Calculated properties

CrMnAl$_{2}$, (110)-oriented film, roughly 10 Å in thickness, outermost Al sites occupied by Cd
functional: HISS
theoretical bandgap energy: 0.00 eV

Zr$_{2}$PdBi$_{3}$ [P$\bar{4}$m2]
functional: DFT (r2SCAN)
lattice parameter a: 4.078 Å
c-axis lattice parameter: 8.751 Å
D$_{calc}$: 10.45 g/cc
mean distance to the closest neighbouring atom: 2.995 Å
average distance from Bi to its 5 nearest neighbors: 3.035 Å

In2Sn [C2/m], (001) surface, 13.0 Å film
functional: DFT-PBEsol
density of states within about 0.2 eV of the Fermi energy: 0.466 states/eV per atom

geikielite (MgTiO$_{3}$), magnesium-site iridium, substituted fraction x = 1/8
functional: DFT (LDA)
remark: doubtful: it includes the strain energy of another functional's geometry
energy of substitution: 6.85 eV